DFT results

Mg3NiO4 [I4/mmm] / r²SCAN+U / E_f: -2.61 eV/atom
SrB2C2 [I4/mcm] / diffusion Monte Carlo on cohesion (with LDA's fixed nodes) / E_coh (DMC): 6.17 eV/atom
AlAsSe3 [Cmc2_1] / rev-vdW-DF2 / E_f: -0.48 eV/atom
LiCrS2 [P-3m1] / r²SCAN / density: 3.24 g/cm³ / energy relative to competing phases: -80 meV/atom / crystal binding energy relative to isolated atoms: 4.04 eV/atom; vs experimental value: density 3.26 g/cm³ (ordered NiAs type, X-ray density, X-ray diffraction)
Mg2RuO4 [P4122] / r²SCAN+DMFT at 600 K / proportion of states on the magnetic ions at the poorer edge of the DMFT band gap, defined as 0 if the gap is absent or set by a broad band: 0.00 %
VCoIr [P2_1/m] / r²SCAN / bulk modulus K: 234 GPa
Nb6Sn5(1 0 3) [Immm] / r²SCAN / surface energy per unit area: 1.54 J/m²
CaCuSb [P6_3/mmc] / r²SCAN+rVV10 / net magnetic moment μ: 0.00 Bohr magnetons per atom
Cs2PaSe3 [Cmcm] / r²SCAN / calculated energy band gap: 0.72 eV
MgFeCrO4 [Imma] / derived from the RPA on the spins' coupling (on r²SCAN+U's orbitals) / EFM − E_AFM for the lowest antiparallel configuration (RPA): 33 meV per magnetic atom
V5Sb4 [I4/m] / r²SCAN / volume: 20.5 A^3/atom
Ti6PtSb(2 2 1) [Pm-3] / r²SCAN / surface energy per unit area: 2.06 J/m²
Fe6CoGe(01-18) [R3m] / r²SCAN / surface energy per unit area: 2.21 J/m²
(ClOF2)(AsF6) [Pna2_1] / diffusion Monte Carlo on cohesion (with LDA's fixed nodes, against r²SCAN+rVV10) / diffusion Monte Carlo correction to the cohesive energy: -0.13 eV/atom
HfTa3Ga2 [Fmm2] / r²SCAN, at 300 K with vibrations / equilibrium volume at 300 K (r2SCAN + phonons): 17.43 A^3/atom
Mn2CoRhAs2 [Pm] / r²SCAN / volume: 14.1 A^3/atom
KAlH4 [P4/mmm] / HSE / calculated direct band gap: 3.87 eV
CaPrNi2O6(2 1 1) [Pmn2_1] / r²SCAN / surface energy per unit area: 1.34 J/m²
B2 TiCo [Pm-3m] / r²SCAN (remark: not an altermagnet) / current spin polarization along the optimal direction: 0.00 % / largest altermagnetic splitting between spin-up and spin-down bands: 0.00 eV / average altermagnetic spin splitting: 0.000 eV
α-bismuth ferrite / r²SCAN+U / E_f: -1.53 eV/atom
Ti5Fe3 [P4/mmm] / r²SCAN / bulk modulus K: 160 GPa
Sc4SbS3 [P63/mmc], (20-21) surface / r²SCAN / surface energy per unit area: 0.99 J/m²
Co4Al [I4/m] / r²SCAN / volume: 11.3 A^3/atom
ordered Sr0.5Ca0.5O2 [C2/m] / r²SCAN / modulus of rigidity (G): 25.3 GPa / elastic modulus (E): 69.5 GPa